First-principles data

Q: What does BEEF-vdW give for Ge3Si6C (Cm) (-3% uniaxial deformation along [001])?
A: The strain energy per atom is 10.72 meV/atom and the uniaxial stress (tension positive) is -5.921 GPa.